Cu₂Se (Pn3̄m, no. 224) by LDA => lowest zone-centre optic mode frequency (negative when imaginary) -49.86 cm^-1
GaAlB2As4 (Amm2) by r²SCAN => me* 0.24 m0
TaWGe (P4/nmm, no. 129) by r²SCAN => cell volume per atom 16.4 A^3/atom
Ta₃VGa₄ (Cm, no. 8) by r²SCAN+rVV10+SOC (remark: doubtful: it includes the strain energy of another functional's geometry) => formation enthalpy -0.24 eV/atom
Ti₃NbRu₄ (Pmmm, no. 47) by PBEsol => lowest zone-centre optic mode frequency (negative when imaginary) 113.3 cm^-1, electron-phonon interaction constant lambda 0.296, mean free path of electrons at 300 K 15.76 nm
Ta₈Ga (I4/mmm, no. 139) by r²SCAN => lowest zone-centre optic mode frequency (negative when imaginary) 69.63 cm^-1
Rh₂ZnAl (Fm3̄m, no. 225), uniaxial strain ∥ [001]: -1% by HISS => cell volume per atom 13.0 A^3/atom
KSc₂FeO₆ (R3̄, no. 148) by CHGNet 0.3.0+D3(BJ) (machine-learned potential) => bulk modulus K 89 GPa
ScBi₂O₄Br (P4/mmm, no. 123) by WC => me* 0.24 m0
TiZrVSe₆ (R3, no. 146) by r²SCAN+rVV10 => formation enthalpy -1.21 eV/atom
ordered TaSi₀.₅Ge₁.₅ (C2, no. 5) by LDA (VWN) => near-Fermi-level density of states (DOS, window half-width ≈ 0.2 eV) 0.312 states/eV per atom
LiBa₂CuO₄ (P4/mmm, no. 123) by r²SCAN (remark: doubtful) => me* 1.36 m0
HRhTe₂ (Pmn2₁, no. 31) by HSE06+D3(BJ) => cell volume per atom 20.1 A^3/atom
MgZn2CdS2Se2 (Pm) by r²SCAN => ρ 4.353 g/cc, mean NN distance 2.415 Å, lattice parameter along the a axis 7.031 Å, b lattice parameter 4.027 Å, cell parameter along the c axis 7.031 Å, β (conventional cell) 110.2 deg
Y4AsBiSb2 (Cmmm) by HSE06 => cell volume per atom 28.7 A^3/atom
SrCu₃O₄ (P4/mmm, no. 123) by PBEsol+SOC => near-Fermi-level density of states (DOS, window half-width ≈ 0.4 eV) 0.341 states/eV per atom, maximum site-projected spin moment 0.347 Bohr magnetons, largest absolute orbital contribution to an atom's magnetic moment 0.055 Bohr magnetons